[DFT (PBEsol)] InAl3N4 (space group R3m): lowest optical phonon at the zone centre (negative if imaginary) = 89.57 cm⁻¹, mean lattice thermal conductivity at 300 K = 77.17 W/(m K), lattice thermal conductivity across the c axis at 300 K = 102.8 W/(m K), mean lattice thermal conductivity at 300 K with a single isotope of each element = 77.56 W/(m K)
[DFT (r2SCAN)] AlPS4 (space group I-4): lowest optical phonon at the zone centre (negative if imaginary) = 110.6 cm⁻¹
[DFT (PBEsol)] InCo (space group Pm-3m): volume = 14.4 Å³/atom
[MEAM (force field)] D022 Ni3V (space group I4/mmm), strained +3.38% in shear between [100] and [001] (remark: without LO-TO splitting): highest zone-center phonon frequency = 428 cm-1
[DFT (PBEsol)] Al5N2PAs2 (space group R3m), at 4 GPa (remark: without LO-TO splitting): highest zone-center phonon frequency = 702 cm-1
[vdW-DF-cx] SnBr2 (space group C2/m): lowest optical phonon at the zone centre (negative if imaginary) = 29.45 cm⁻¹
[hybrid DFT (HSE06)] Ba2RuAlO6 (space group Fm-3m) (remark: not the ground state): net magnetic moment = 0.30 μB/atom
[DFT (r2SCAN)] Zn2SiS4 (space group Fd-3m): calculated band gap = 1.20 eV
[BEEF-vdW] ZnPb2O3 (space group Immm): lowest optical phonon at the zone centre (negative if imaginary) = -120.3 cm⁻¹
[hybrid DFT (HSE06)] Sn2Ca2AsP (space group P4mm): calculated band gap = 0.00 eV
[PET-MAD-S 1.6 (machine-learned potential)] GaAlY2N4 (space group C2/m): volume = 11.6 Å³/atom
[rVV10] Pb3O4 (space group P21/c): density = 8.544 g/cm³, mean distance to the nearest neighbour = 2.228 Å, lattice constant a = 8.353 Å, lattice constant b = 5.325 Å, lattice constant c = 6.041 Å, β of the conventional cell = 97.36 °; vs lab value: Pb3O4 (P42/mbc): density 9.1 g/cm³ (298 K)
[mBJ] Cd8SSe7 (space group P3m1): calculated smallest direct gap = 1.972 eV
[WC] Ag3Co4Si4 (space group I-43m): density of states within about 0.4 eV of the Fermi level = 0.590 states/eV per atom
[DFT (PBEsol)] SnZrHfC (space group P-6m2) (remark: without LO-TO splitting): highest zone-center phonon frequency = 586 cm-1
[DFT (PBEsol)] Zn2HgCdS4 (space group Cm), +1.5% strain along [010], no Poisson relaxation: lowest optical phonon at the zone centre (negative if imaginary) = 30.80 cm⁻¹